- scandium gallium aluminum nitride (Sc2GaAlN4) (Cm), biaxially strained by -3% in the (001) plane: PBE longest N bond length in the first coordination shell 2.572 Å, perpendicular strain ε_⊥ along the (001) normal 3.345 %
- VWN2 (Imm2), -1% biaxial strain in the (010) plane: PBEsol longest N bond length in the first coordination shell 2.110 Å, perpendicular strain ε_⊥ along the (010) normal 0.451 %
- Sc3AlN4 (Pmmm), +1.5% biaxial strain in the (100) plane: r2SCAN longest N bond length in the first coordination shell 2.287 Å, perpendicular strain ε_⊥ along the (100) normal -0.590 %
- BN (Fmm2): rev-vdW-DF2 longest N bond length in the first coordination shell 1.450 Å
- titanium niobium nitride (Ti2NbN3) (Immm), biaxially strained by +1% in the (100) plane: PBE longest N bond length in the first coordination shell 2.208 Å, perpendicular strain ε_⊥ along the (100) normal -0.654 %
- niobium chromium nitride (NbCrN2) (Pmm2), uniaxial strain ∥ [001]: +2.4%: PBEsol longest N bond length in the first coordination shell 2.178 Å, average lateral strain -0.452 %
- GaAlNP (Pmm2), uniaxial strain ∥ [100]: -1%: PBE longest N bond length in the first coordination shell 2.093 Å, average lateral strain 0.274 %
- MgGeN2 (P21/c), biaxially strained by -1% in the (010) plane: PBEsol longest N bond length in the first coordination shell 2.123 Å, perpendicular strain ε_⊥ along the (010) normal 1.072 %
- Sc2InN3 (Immm), -1.2% biaxial strain in the (001) plane: PBEsol longest N bond length in the first coordination shell 2.327 Å, perpendicular strain ε_⊥ along the (001) normal 0.730 %
- Ti2N2O (Cmc21), uniaxial strain ∥ [100]: -1.5%: PBE longest N bond length in the first coordination shell 1.928 Å, average lateral strain 0.642 %
- gallium aluminum nitride (GaAl2N3) (Pm), uniaxial strain ∥ [010]: +1%: PBE longest N bond length in the first coordination shell 1.973 Å, average lateral strain -0.240 %
- Sc5AlN6 (C2/m), +1% uniaxial strain along [100]: PBE longest N bond length in the first coordination shell 2.282 Å, average lateral strain -0.181 %
- GeSiN2O (Cm), uniaxial strain ∥ [100]: +1%: PBEsol longest N bond length in the first coordination shell 1.848 Å
- ordered Hf1.5Ti0.5N (Amm2), uniaxial strain ∥ [001]: -1.2%: PBEsol longest N bond length in the first coordination shell 2.227 Å, average lateral strain 0.244 %
- SnGe2N4 (Imma), biaxially strained by -1% in the (001) plane: PBEsol longest N bond length in the first coordination shell 2.149 Å, perpendicular strain ε_⊥ along the (001) normal 0.853 %
- In2Ga2N3As (Pmm2): PBEsol longest N bond length in the first coordination shell 2.179 Å